{"compound": "an adlayer of N(CH3)3 on W(110)", "system": "1.14 nm² cell", "method": "rev-vdW-DF2", "work function (0.9 per nm²) [eV]": 4.00, "mean Bader charge per adsorbate (0.9 per nm²) [e]": -0.01, "work function (1.8 per nm²) [eV]": 3.34, "mean Bader charge per adsorbate (1.8 per nm²) [e]": -0.04, "work function (2.6 per nm²) [eV]": 2.88, "mean Bader charge per adsorbate (2.6 per nm²) [e]": -0.07}
{"compound": "aqueous Ga-O scission with the HF/H3O⁺ pair as the etchant (Ga(OH)F(H2O)-OGa(OH)2(H2O) cluster for Ga2O3)", "system": "reactants plus 3 explicit H2O, preformed etchant complex conc. 1 M, incoming group attaches to the metal first", "method": "r2SCAN-D4/SMD//B3LYP-D4", "remark": "this method missed its lab check; the metal has fewer neighbors than in many solids, so may react far more easily than its film; the metal may hold too few waters; ωB97M-V's barriers on metals are below measured ones; forms with a further bridge, which can be much lower, were left out", "Gibbs energy barrier at 25 °C (largest rise from the reactants or any minimum reached first) [kJ/mol]": 37.3, "log10 of the Eyring rate per bond in s⁻¹ (25 °C, 1 mol/L of preassociated etchant)": 6.3}
{"compound": "exchange reaction MoF6(g) + Al(N(CH3)2)3(g) → Mo(N(CH3)2)F5(g) + Al(N(CH3)2)2F(g)", "method": "transition-state theory with Eckart tunneling on ωB97M-V//ωB97X-D3(BJ)", "remark": "not checked against measurements; overstated, as the saddle lies below the reactants", "log10 of the rate constant in cm³ molecule⁻¹ s⁻¹ (100 °C, high-pressure limit)": -14.1, "log10 of the rate constant in cm³ molecule⁻¹ s⁻¹ (200 °C, high-pressure limit)": -14.2, "log10 of the rate constant in cm³ molecule⁻¹ s⁻¹ (300 °C, high-pressure limit)": -14.2, "log10 of the rate constant in cm³ molecule⁻¹ s⁻¹ (400 °C, high-pressure limit)": -14.2}
{"compound": "Rh", "space_group": "Fm-3m", "system": "(110) top surface, current in that plane and perpendicular to [1-10], single crystal with fully diffuse surfaces", "method": "r2SCAN + a Boltzmann size-effect model", "remark": "not checked against measurements", "square-wire resistivity at 295 K (5 nm wide) [μΩ cm]": 12.5, "square-wire resistivity at 295 K (10 nm wide) [μΩ cm]": 8.36, "square-wire resistivity at 295 K (20 nm wide) [μΩ cm]": 6.32}
{"compound": "clean monoclinic HfO2(-111)", "system": "ordered monolayer of the thiol C4H10S (R-SH → RS* + H*, R = butyl, H* on a surface anion), grafting density 4.58 molecules/nm², 2 per simulation cell", "method": "BEEF-vdW on rev-vdW-DF2 geometries", "remark": "this kind of calculation missed its lab check; such changes were mostly too negative; protons moved, so the layer isn't quite the equation's product", "change in work function on coating (the step in the vacuum level, with no band bending) [eV]": -0.68}
{"compound": "gaseous O2⁺", "system": "doublet, cation of: oxygen", "method": "ωB97X-D3(BJ)", "zero-point energy [eV]": 0.132, "harmonic wavenumber [cm-1]": 2130}
{"compound": "4H-SiC", "system": "F_C defect, 4H polytype, hexagonal (h) C site, neutral, 1 unpaired electron, F relaxed off the site, 1e20 defects/cm³", "method": "HSE06 (partly with r2SCAN force constants) + T-matrix and Boltzmann transport", "remark": "the same calculation in r2SCAN missed its lab check; leaves out scattering by the defect's spin or reorientation; from a small supercell, whose images affect the defect strongly; rough, as a distortion around the defect is nearly unstable", "mean phonon-defect scattering rate from the mass change alone (2 THz) [ns⁻¹]": 0.0044, "mean phonon-defect scattering rate from the mass change alone (3 THz) [ns⁻¹]": 0.023, "mean phonon-defect scattering rate from the mass change alone (4 THz) [ns⁻¹]": 0.075, "mean phonon-defect scattering rate from the mass change alone (6 THz) [ns⁻¹]": 0.44, "mean phonon-defect scattering rate from the mass change alone (8 THz) [ns⁻¹]": 2.5, "mean phonon-defect scattering rate from the mass change alone (12 THz) [ns⁻¹]": 2.6}
{"compound": "amorphous In2O3", "system": "O atom (bonded to 3 In; to 4 In without the defect; 3.44 Å from the defect) at an O vacancy holding one H (charge +1; as H on metal; the missing O was bonded to 4 In; nearest metals In at 1.8 Å, In at 2.6 Å, In at 2.6 Å, In at 3.6 Å and In at 3.6 Å)", "method": "r²SCAN", "remark": "such values missed their lab check; a learned potential made the glass; includes a lasting rearrangement of the glass", "quadrupole coupling C_Q of ¹⁷O [MHz]": 5.12, "field-gradient asymmetry η": 0.11}
{"compound": "α-quartz SiO2", "space_group": "P3221, No. 154", "system": "(B_Si–Cu_i) defect complex, charge +1, C1 symmetry, local vibrational mode: the highest of 3", "method": "PBEsol at r2SCAN's lattice", "remark": "its lab check passed, but had no case like this; may lie within the host's longitudinal optical band", "harmonic wavenumber [cm-1]": 1238}
{"compound": "the reaction MoO2Br2* + SiI3* → MoO2Br* + SiBrI3* on Si-terminated tetragonal MoSi2(112)", "method": "r2SCAN+rVV10//rev-vdW-DF2", "remark": "this method puts whole depositions too far uphill; the surface itself rearranges", "reaction energy (each species adsorbed separately) [eV]": 0.44}
{"compound": "a-InGaZnO4 obtained at a quenching rate of 3 K ps⁻¹", "system": "Ga atom (neighbours O at 1.82, 1.84 and 1.96 Å; H at 1.72 and 1.76 Å; nearest metal Zn at 2.89 Å; 1.66 Å from the defect) at an O vacancy holding two H (charge 0; as two H on metals; the missing O was bonded to 2 In, 1 Ga and 1 Zn; nearest metals Ga at 1.7 Å, Zn at 2.0 Å, In at 2.2 Å, In at 2.6 Å and Zn at 3.3 Å)", "method": "r²SCAN", "remark": "not checked against measurements; a learned potential made the glass; with the core hole its sign may differ", "initial-state Ga 1s binding-energy shift (relative to its element's mean in the defect-free film) [eV]": 0.11, "initial-state Ga 1s binding-energy shift (relative to the same atom without the defect) [eV]": 0.30}
{"compound": "interstitial O in a stack of monoclinic HfO2(010) between Mo(110) electrodes with 5.6 more O per nm²", "system": "interface 1, 3.3 Å on the electrode side, density per area 9.4×10¹³ cm⁻²", "method": "r²SCAN", "remark": "one site in one model", "length of the O atom's shortest bond, to Mo [Å]": 1.97, "Bader charge of the O atom [e]": -1.29}
{"compound": "Si(111), with one H on each top Si atom", "system": "etch step Br2(g) → Br (on a further H) + Br (on a further Si), with the surface's Si-Si and Si-H parted, which frees HBr (the first reaction of Br2 near the Si-Si back bond of (*Si)2SiBr2; once the site has reacted with 1 HBr), 1.15 nm² cell", "method": "transition-state theory on RPBE//r2SCAN+rVV10", "remark": "r2SCAN+rVV10 missed its lab check on barriers; another bond may react more easily", "log10 of the rate of crossing the barrier in s⁻¹ (from the gas at 1 Torr, per free site, 25 °C)": -14.7, "log10 of the rate of crossing the barrier in s⁻¹ (from the gas at 1 Torr, per free site, 250 °C)": -7.6, "log10 of the rate of crossing the barrier in s⁻¹ (from the gas at 1 Torr, per free site, 600 °C)": -3.7}
{"compound": "gaseous Cu(nacnac)(N2)", "system": "nacnac: N,N'-dimethyl-2,4-pentanediiminato", "method": "PBE0-D3(BJ)", "dipole moment [D]": 0.36, "HOMO energy [eV]": -5.23, "calculated HOMO-LUMO gap [eV]": 4.15, "zero-point energy [kJ/mol]": 529.8, "standard entropy at 298 K [J/(mol K)]": 492, "harmonic wavenumber of the strongest infrared band [cm-1]": 2348}
{"compound": "pristine α-Al2O3(0001)", "system": "I atom (in I3Ti; bonded to Ti, and to Al of the surface; one of 3 alike) of reacted TiI4 (split into I3Ti (on Al and O) and I (on Al)), at a coverage of 0.73/nm²", "method": "PBEsol ΔSCF on r2SCAN+rVV10 geometries", "remark": "not checked against measurements; other products may be lower; less sure, as electrons probably drifted into a level that the hole pulls down", "core-level I 3d5/2 binding-energy shift (relative to I bonded to Ti in gaseous titanium tetraiodide) [eV]": -0.83}
{"compound": "chlorine incorporated in place of oxygen in an amorphous oxide of In, Ga and Zn in the atomic ratio 5:1:6", "system": "at an O site with original bond lengths of 1.90 and 1.93 Å (Zn–O) and 2.09 Å (In–O)", "method": "r²SCAN", "remark": "a learned potential made the glass; not checked against measurements; one site in one model; includes a lasting rearrangement of the glass", "reaction energy of filling the O vacancy (negative if favourable) (from ½Cl2, charge 0 when empty and +1 when filled, Fermi level at the conduction band minimum) [eV]": -2.56, "reaction energy of filling the O vacancy (negative if favourable) (from ½Cl2, charge +2 when empty and +1 when filled, Fermi level at the conduction band minimum) [eV]": -1.89}
{"compound": "polar o-phase (Pca21) Hf0.5Zr0.5O2 (101) film with 8 layers of metal ions and vacuum on both sides", "system": "1 × (H⁺ attached to the negative side, F⁻ to the positive side) per 37 Å² cell, Hf and Zr occupying alternate planes, polar along c", "method": "one-shot HSE06 on r2SCAN+rVV10 orbitals and geometries", "remark": "not checked against measurements; sensitive to the arrangement of H", "change in ionisation energy from the bare film (from the bulk band edge, mean of both faces) [eV]": -0.10}
{"compound": "gaseous BH(NH3)", "system": "name: amminehydridoboron", "method": "r2SCAN-D4//ωB97X-D3(BJ)", "remark": "not checked against measurements; a ground state's spin is unsure; the ion is at best metastable; a dipole-bound anion wouldn't show in this basis", "adiabatic electron affinity (the anion is in loosely held pieces) [eV]": -0.28}
{"compound": "7 at.% F-doped silica glass (SiOF) modeled as Si36F8O68", "system": "one Ar atom, activated complex at the bottleneck of one simulation box, ring composition Si8O8, nearest atom of the unperturbed glass 1.76 Å from the center, minimum guest–host separation r(Ar···F) = 2.62 Å", "method": "r2SCAN+rVV10", "remark": "the glass is a bond-switching model", "Bader charge of Ar [e]": 0.00, "largest displacement of an atom of the glass [Å]": 1.15, "strain energy of the glass [eV]": 0.64}
{"compound": "MeOH adsorbed on bare cubic TaN(100), distorted", "system": "coverage 0.65 per nm², intact", "method": "r2SCAN+rVV10", "remark": "the thin slab distorts; the surface is metastable, as it has a lower form", "net Bader charge on the adsorbate [e]": 0.00, "work function change on adsorption [eV]": -0.41}
{"compound": "beta-Ga2O3", "system": "(N_O–V_O) defect complex, charge +2, spin 1/2, on the O site with 4 Ga at a mean 2.01 Å and the O site with 3 Ga at a mean 1.87 Å, about C1 symmetry, nucleus: Ga with 4 O at 1.83 to 1.87 Å, 3.33 Å from the atom with the most spin", "method": "HSE06", "remark": "the isotropic part lacks core polarization", "isotropic ⁶⁹Ga hyperfine coupling a [MHz]": -7.33, "axial ⁶⁹Ga hyperfine coupling b (A∥ = a + 2b) [MHz]": 0.43}
{"compound": "AlN", "space_group": "P63mc, No. 186", "system": "Zr substituting for Al at a prismatic stacking fault (PSF) on (11-20), displacement vector 1/2[1-101], charge state +1", "method": "PBEsol on r2SCAN geometries", "remark": "not checked against measurements", "segregation energy (on the site nearest the fault plane, negative if bound) [eV]": -0.166}
{"compound": "added fluorine atom in amorphous Ti35Si22N43", "system": "in one cell, at the highest saddle of the easiest endless path, with nearby atoms Si 1.76, Ti 2.27, Ti 2.50, Ti 2.73 Å away", "method": "r²SCAN", "remark": "a learned potential made the glass", "Bader charge of F [e]": -0.94, "rough partial volume of F [Å³]": 9.7, "change in the cell's magnetic moment on adding F [μB]": 0.12, "largest displacement of a host atom (one of Si) [Å]": 1.22}
{"compound": "Sc-substituted polar orthorhombic ZrO2 with Sc on 6.25% of cation sites and 1.56% of the O sites vacant to compensate it", "system": "(111) film, 0% biaxial strain, Zr30Sc2O63 SQS cell, homogeneous polarization switching via the tetragonal phase", "method": "HSE06 on r2SCAN+rVV10 geometries", "calculated band gap (at the transition state) [eV]": 5.36}